compound, space group, system, theory, result
La4P3F, Cmmm, "P-site O (O_P) (site 1 of 2), 1 in 12", DFT-r2SCAN, lattice parameter a 8.412 Å; b-axis lattice constant 11.64 Å; c 4.177 Å; average bond length at the dopant site (6 nearest neighbors) 2.711 Å; volume change per atom -1.040 %
cation-ordered rock-salt lithium orthoniobate, -, "Li-site Mn (Mn_Li), 1 in 12", DFT-r2SCAN, lattice parameter a 8.437 Å; average bond length at the dopant site (6 nearest neighbors) 2.175 Å; volume change per atom 1.828 %
wurtzite indium arsenide, -, "In-site Pd (Pd_In), 25% Pd", DFT-r2SCAN, lattice parameter a 4.282 Å; c 6.711 Å; average bond length at the dopant site (4 nearest neighbors) 2.469 Å; volume change per atom -6.473 %
Sn2Ge3Si7, Pm, "Ge-site Ga (Ga_Ge) (site 2 of 3), 1 in 6", DFT-r2SCAN, lattice parameter a 5.704 Å; b-axis lattice constant 3.999 Å; c 12.06 Å; average bond length at the dopant site (4 nearest neighbors) 2.433 Å; volume change per atom 0.023 %
La2Rh3CuGa4, P-4m2, "Sn substituting for Ga (site 2 of 3), 1 in 16", DFT-r2SCAN, lattice parameter a 4.330 Å; c 10.11 Å; average bond length at the dopant site (4 nearest neighbors) 2.633 Å; volume change per atom 0.997 %
Al2AsSb, I-42d, "Al-site Ga (Ga_Al), 12.5% Ga", DFT-HSE06, lattice parameter a 5.929 Å; c 11.80 Å; average bond length at the dopant site (4 nearest neighbors) 2.566 Å; volume change per atom -0.067 %
Au5Ba2As3, P-4m2, -, DFT-r2SCAN, lattice parameter a 4.975 Å; c 9.730 Å; D_calc 10.23 g/cm3; mean nearest-neighbour distance 2.801 Å; mean nearest-neighbour (NN) distance of arsenic for a coordination number of 4 2.652 Å
Sc2Ge3S3Te3, R3m, "Mn substituting for Sc (3-fold site), 1 in 6", rVV10, lattice parameter a 3.956 Å; c 63.02 Å; average bond length at the dopant site (3 nearest neighbors) 2.425 Å; volume change per atom -0.315 %